With DFT-r2SCAN, we obtain for Nd2BiO (P4/nmm) a formation enthalpy of -2.13 eV/atom.
With r2SCAN+rVV10, we obtain for calcite-type gallium orthoborate a formation enthalpy of -2.39 eV/atom.